{"compound": "monoclinic B2 Mo1 O6", "space_group": "C2, monoclinic", "method": "HSE06", "ΔH_f [eV/atom]": -2.16}
{"compound": "tetragonal O6 Ti1 V2", "space_group": "P42/m, tetragonal", "method": "r²SCAN+U", "ΔH_f [eV/atom]": -2.73}
{"compound": "triclinic Bi1 Mn1 Ni1 O6 Tl1", "space_group": "P-1, triclinic", "method": "r²SCAN+U", "ΔH_f [eV/atom]": -1.37}
{"compound": "Ra7BaPd2Te2", "space_group": "P21/m", "method": "r²SCAN+rVV10", "ΔH_f [eV/atom]": -0.82}
{"compound": "orthorhombic Ba2 Mo1 O5", "space_group": "P212121, orthorhombic", "method": "r²SCAN+U", "ΔH_f [eV/atom]": -2.77}
{"compound": "triclinic Br6 H8 O8 Zn5", "space_group": "P-1, triclinic", "method": "r²SCAN+rVV10", "ΔH_f [eV/atom]": -1.10}
{"compound": "TaNb6Al", "space_group": "R-3m", "method": "r2SCAN", "ΔH_f [eV/atom]": -0.09}
{"compound": "monoclinic As1 Cu1 Te2", "space_group": "C2/m, monoclinic", "method": "r²SCAN+rVV10", "ΔH_f [eV/atom]": 0.03}
{"compound": "Re7Ir", "space_group": "P63/mmc", "method": "r2SCAN", "ΔH_f [eV/atom]": -0.09}
{"compound": "triclinic F6 Ge1 O18 S8 Te2", "space_group": "P-1, triclinic", "method": "HSE06+D3", "ΔH_f [eV/atom]": -1.32}
{"compound": "hexagonal LuBi (lutetium monobismuthide)", "space_group": "P-6m2, hexagonal", "method": "r2SCAN", "ΔH_f [eV/atom]": -0.64}
{"compound": "trigonal As1 In2 P1 Sr1", "space_group": "P-3m1, trigonal", "method": "r²SCAN+rVV10", "ΔH_f [eV/atom]": -0.78}
{"compound": "B19 AuCd", "space_group": "Pmma", "method": "r2SCAN", "ΔH_f [eV/atom]": -0.21, "observed": "AuCd (phase not stated): formation enthalpy -9.28 kcal/mol (298.15 K)"}
{"compound": "monoclinic Cs1 In1 Sb4", "space_group": "C2, monoclinic", "method": "r²SCAN+rVV10", "ΔH_f [eV/atom]": -0.29}
{"compound": "rhombohedral Al4 As4 Mn1 Se1", "space_group": "R3m, rhombohedral", "method": "HSE06", "ΔH_f [eV/atom]": -0.68}
{"compound": "monoclinic Ac1 Cr1 O4", "space_group": "P21/c, monoclinic", "method": "r²SCAN+U", "ΔH_f [eV/atom]": -2.83}
{"compound": "tetragonal Al4 Au1 Li3 Te8", "space_group": "P-4, tetragonal", "method": "r2SCAN", "ΔH_f [eV/atom]": -0.73}
{"compound": "trigonal Ir6 Li3 Mo2 Sc1", "space_group": "P-3m1, trigonal", "method": "r²SCAN+rVV10", "ΔH_f [eV/atom]": -0.35}
{"compound": "orthorhombic Bi4 Nb2 O11 Pb1 Te1", "space_group": "Pmc21, orthorhombic", "method": "r2SCAN", "ΔH_f [eV/atom]": -1.84}
{"compound": "monoclinic S6 Ta2 Zr1", "space_group": "C2/m, monoclinic", "method": "r²SCAN+rVV10", "ΔH_f [eV/atom]": -1.36}
{"compound": "tetragonal ordered TlAs0.5P0.5", "space_group": "I-42d, tetragonal", "method": "HSE06", "ΔH_f [eV/atom]": 0.11}
{"compound": "tetragonal Gd4 O20 Si1 W4", "space_group": "I41/a, tetragonal", "method": "r2SCAN", "ΔH_f [eV/atom]": -2.97}
{"compound": "RbYF4", "space_group": "Cmcm", "system": "no spin", "method": "r2SCAN", "ΔH_f [eV/atom]": -3.94}
{"compound": "TlSbSeS", "space_group": "P-1", "method": "r²SCAN+rVV10", "ΔH_f [eV/atom]": -0.39}